DFT results

Crystal  Space group  System  Functional  Remark  Result  measured
SnF2Br2  Cmmm  +2.4% biaxial (010) strain at constant perpendicular cell length  r²SCAN+D3(BJ)  -  lowest Γ-point phonon frequency excluding acoustic modes (imaginary reported as negative) 51.81 cm^-1  -
V3WO8  Cmmm  -  DFT (r2SCAN)  -  density of states within about 0.4 eV of the Fermi energy 0.344 states/eV per atom; degree of spin polarisation around E_F 98.54 %; maximum site-projected spin moment 1.689 μB  -
NbMn6O12  R-3  -  DFT (r2SCAN)  -  net spin moment 1.2 μB/atom  -
InP  -  ε_biax = -2% in the (001) plane  GW (G0W0 from PBE)  -  computed lowest direct bandgap 0.939 eV  unstrained InP (F-43m): band gap 1.35 eV (300 K)
LuScTa2O8  P2  uniaxial strain ∥ [001]: +0.75%  SevenNet-0 (machine-learned potential)  -  cell volume per atom 12 Å^3/atom  -
W3PtS5Se3  P3m1  -  GFN1-xTB (tight binding)  -  density of states within about 0.4 eV of the Fermi energy 0.338 states/eV per atom  -
Zn5SSe3Te  Imm2  -  DFT (PBE)  -  Debye temperature from elastic wave velocities 266.9 K  -
CaAu2Se4  I41/a  in the SrAu2Se4 lattice  DFT-LDA  -  computed band-gap energy 0.2 eV  -
Rh3Co7  P3m1  +2% biaxial (0001) strain at constant perpendicular cell length  DFT (PBEsol)  -  net spin moment 1.3 μB/atom  -
MgZn3O4  Cc  -  DFT (r2SCAN)  -  density 4.981 g/cm3; avg. NN distance r_NN 1.968 Å; cell length a 10.38 Å; lattice constant b 6.490 Å; lattice parameter c 5.632 Å; β (conventional cell) 90.01 °  -
Ca3Au3SbPAs  P-6  in the Ca3Ag3SbPAs lattice  DFT (PBEsol)  -  avg. NN distance r_NN 2.745 Å; average of the 12 shortest interatomic distances from the Au site 3.112 Å  -
SbTe  P63/mmc  -  PBE+D3(BJ)  doubtful  density of states within about 0.2 eV of the Fermi energy 0.723 states/eV per atom  -
Pd4AuAgSn4  Pm  -  optB88-vdW  -  density of states within about 0.2 eV of the Fermi energy 0.341 states/eV per atom  -
Sr3ZrTi2O9  P-3m1  -  rigid-ion Morse (force field)  without LO-TO splitting  highest Γ-point phonon frequency 899 cm^-1  -
Sn2Al  I4/mmm  -  DFT-LDA  -  density of states within about 0.2 eV of the Fermi energy 0.526 states/eV per atom  -
LiCuIn2Te4  I-4  +3% biaxial (001) strain at constant perpendicular cell length  optB88-vdW  -  hole conductivity effective mass (directional harmonic mean) 0.198 mₑ  -